Computed values

r²SCAN+rVV10 gives SrS(100)/RbHoSe2(0001) an ideal work of separation of 0.17 J/m2, a shortest distance across the interface of 3.53 angstrom and an interfacial dipole of 0.21 eV.
r²SCAN+rVV10 gives LiPd(10-10)/Cu2ZnSiTe4(001) (remark: this method failed a lab check: work of separation) an ideal work of separation of 1.60 J/m2.
r²SCAN+rVV10 predicts that Ir(100)/PbS(100) (remark: this method failed a lab check: work of separation) has an ideal work of separation of 2.30 J/m2.
r²SCAN+rVV10 gives an Ir(111)/rutile-structured SiO2(110) stack (remark: this method failed a lab check: a work of adhesion's change between two substrates) an ideal work of separation of 1.02 J/m2, an adhesion work (no more than twice the surface energy of the metal) of 1.02 J/m2 and a θc of 130 deg.